| Crystal | Symmetry | Theory | Result |
|---|---|---|---|
| orthorhombic C₃H₃Cu₃I₃N₃ | Pnma | r²SCAN+rVV10 | nearest neighbours (C–H) 1.08 Å; nearest neighbours (C–N) 1.33 Å; nearest neighbours (Cu–N) 1.99 Å; nearest neighbours (Cu–I) 2.57 Å |
| tetragonal V₂CrNi | P4/mmm | r²SCAN | nearest neighbours (V–Cr) 2.51 Å; nearest neighbours (V–Ni) 2.54 Å |
| tetragonal La₂CoZnN | P4/mmm | r²SCAN | nearest neighbours (Co–N) 1.84 Å; nearest neighbours (La–N) 2.64 Å; nearest neighbours (La–Zn) 3.21 Å |
| orthorhombic Mg₆PdCu₂ | Immm | r²SCAN | nearest neighbours (Cu–Cu) 2.38 Å; nearest neighbours (Mg–Cu) 2.59 Å; nearest neighbours (Mg–Pd) 2.76 Å |
| La2ScCu3Ge4 | P-4m2 | r²SCAN | nearest neighbours (Cu–Ge) 2.46 Å; nearest neighbours (Sc–Ge) 2.67 Å; nearest neighbours (La–Ge) 3.26 Å |
| tetragonal HfTaSi₂As₂ | P4mm | r²SCAN | nearest neighbours (Si–Si) 2.50 Å; nearest neighbours (Ta–Si) 2.69 Å; nearest neighbours (Ta–As) 2.71 Å; nearest neighbours (Hf–As) 2.72 Å |
| tetragonal Ni₂CuZn | P4/mmm | r²SCAN | nearest neighbours (Ni–Cu) 2.44 Å; nearest neighbours (Ni–Zn) 2.44 Å |
| monoclinic BaIr₂As₂ | C2/c | r²SCAN | nearest neighbours (Ir–As) 2.38 Å; nearest neighbours (Ba–As) 3.31 Å |
| tetragonal Ni₁₂Pt₃Al | P4/mmm | r²SCAN | nearest neighbours (Ni–Al) 2.49 Å; nearest neighbours (Ni–Ni) 2.49 Å; nearest neighbours (Ni–Pt) 2.55 Å |
| La2Ag6Zn3 | P-62m | r²SCAN | nearest neighbours (Ag–Zn) 2.61 Å; nearest neighbours (La–Ag) 3.25 Å |
| La3SbP2 | Immm | r²SCAN+rVV10 | nearest neighbours (La–P) 3.00 Å; nearest neighbours (La–Sb) 3.12 Å |
| Cu8As2P | Immm | r²SCAN | nearest neighbours (Cu–P) 2.41 Å; nearest neighbours (Cu–Cu) 2.51 Å; nearest neighbours (Cu–As) 2.56 Å |